Crystal, Space group, Case, Functional, Remark, Result
Gd2Ge2O7, P1, "neutral Gd vacancy (VGd) (site 1 of 4), calculated in a cell of 44 atoms", HISS, doubtful, computed largest energy gap near the Fermi level 2.788 eV; computed energy of the lowest unoccupied state relative to the highest occupied state 0.689 eV; total magnetization of the cell 48 Bohr magnetons; largest on-site spin moment 6.941 Bohr magnetons
Ir3VCa2, P63/mmc, -, vdW-DF-C09, -, density of states within about 0.4 eV of the Fermi energy 0.718 states/eV per atom
AcAt3, P63/m, "(0001)-oriented surface, 7.4 Å thin film", HSE06, -, E_vac − E_VBM 6.12 eV
CoSBr, C2/m, "sheet, 2 layers", r²SCAN+rVV10, -, computed lowest direct band-gap energy E_dir 1.123 eV